First-principles data

| formula | case | functional | remark | mean ICOHP of the intact back bonds to Cu before the modification (surface Cu bonded to 1 F of the added atoms) [eV] | mean ICOHP of the intact back bonds to Cu after the modification (surface Cu bonded to 1 F of the added atoms) [eV] |
|---|---|---|---|---|---|
| Cu(111) slab, initially bare, with F surface coverage of 6.1 atoms per square nanometre | 0.66 nm² cell | r²SCAN+rVV10 | from a provisional projection | -0.86 | -0.80 |